Computed values

## Rh_2/TiC(100) (clean surface), lowest-energy 3D or upright configuration
r²SCAN+rVV10 results
shortest Rh-Rh internuclear distance in the cluster: 2.39 Å
minimum distance to surface C atoms: 2.09 Å
cluster charge by Bader (QTAIM) partitioning: -0.07 e
Σm_Hirshfeld over the cluster atoms (spin only): 2.7 μ_B
cluster adhesion energy referenced to the unrelaxed gas-phase cluster in its supported shape (positive means bound): 3.62 eV

## bismuth-doped 3C-SiC (F-43m) with [Bi_Si] = 7.6×10²⁰ cm⁻³ (1.56% of that sublattice), host at its undoped r2SCAN lattice constants, with an ordered array of neutral impurities
r2SCAN results
remark: the same calculation in HSE06 missed its lab check
relative change in optical effective mass due to spin-orbit coupling for the undoped host with rigid bands at the same electron density: 0.0 %

## tetragonal (P42/nmc) ZrO2 with Lu on 6.25% of the cation sites and compensating vacancies on 1.56% of the O sites, clamped to the polar phase's (001) plane at 0% biaxial strain, in its own lowest orientation, one quasi-random Zr30Lu2O63 cell
PBEsol results
remark: the same calculation in r2SCAN+rVV10 missed its lab check
tr(ε^S)/3 (static, relative): 49.1
static ε_zz at fixed strain, z along the film normal and the fourfold axis normal to z: 63.7
smallest principal component of the clamped static dielectric tensor: 21.1
intermediate principal static dielectric constant at constant strain: 58.4
highest principal static relative permittivity at constant strain: 67.8

## the reaction SiH3Cl* → SiH3* + Cl* on Si-terminated CoSi2(111) precovered with 16.1 Si per nm², 1.12 nm² cell
rev-vdW-DF2 results
Si-Cl bond length in the transition state (breaking bond): 2.35 Å
rigid-slab imaginary frequency at the first-order saddle point, given as a positive number: 261 cm-1
q_Bader(ads) at the TS: -0.17 e
E_ZPE(TS) − E_ZPE(IS): -0.04 eV

## β-Si3N4, nearest-neighbor C_{N}–B_{Si} pair, charge 0, on the N site with 3 Si at 1.73 Å, atom: Si with 3 N at 1.72 to 1.74 Å and 1 C at 1.89 Å, 1.9 Å from the defect
r²SCAN ΔSCF results
remark: such values missed their lab check; the frozen core may make Si's shifts 10 to 20% too large
Si 2p core-level binding energy shift from the defect-free crystal: -0.34 eV
initial-state Si 2p binding-energy shift with respect to the pristine crystal: -0.21 eV
ΔE_B(Si 2p) due to final-state effects (vs. the pristine host): -0.13 eV

## reaction CF3C(O)2CHC(CF3)O* → hfac* + O* on Rh(111), hfac: hexafluoroacetylacetonate
harmonic transition-state theory on rev-vdW-DF2 results
remark: this method missed its lab check on barriers
log₁₀ of the forward rate constant k_f (s⁻¹) at 200 °C: 10.3
log₁₀ of the forward rate constant k_f (s⁻¹) at 300 °C: 10.7
log₁₀ of the forward rate constant k_f (s⁻¹) at 400 °C: 11.0
base-10 logarithm of the per-site reverse rate constant in s⁻¹ at 300 °C and unit coverages: 3.2

## gas-phase reaction Si(OCH3)3(CH2CH2CH3) + SiH(OSiH3)3 → Si(OCH3)2(CH2CH2CH3)(Si(OSiH3)3) + CH3OH, second reactant: a molecular model of a hydride; surface modeled: silica
transition-state theory with Eckart tunneling on PBE0-D3(BJ)//ωB97X-D3(BJ) results
remark: not checked against measurements
log₁₀ of the second-order rate constant (cm³ molecule⁻¹ s⁻¹) in the infinite-pressure limit at 100 °C: -49.2
log₁₀ of the second-order rate constant (cm³ molecule⁻¹ s⁻¹) in the infinite-pressure limit at 200 °C: -42.3
log₁₀ of the second-order rate constant (cm³ molecule⁻¹ s⁻¹) in the infinite-pressure limit at 300 °C: -37.8
log₁₀ of the second-order rate constant (cm³ molecule⁻¹ s⁻¹) in the infinite-pressure limit at 400 °C: -34.6

## ordered Hf0.5Zr0.5O2 (Pc, no. 7), nearest-neighbor Si_{Hf}–C_{O} pair, ordered alloy, ground-state structure in each charge state
HSE06 results
remark: the supercell may bias an open shell's anisotropy; its two charges lie on unlike sites or axes; not checked against measurements
Fermi level above E_V at which the stable charge state changes between +2 and +1, for a hydrostatic volume change of +1.5%: 3.343 eV
(+2/+1) charge transition level above the VBM at -1% strain under uniaxial stress along [100]: 3.457 eV
(+2/+1) charge transition level above the VBM at +1% strain under uniaxial stress along [100]: 3.455 eV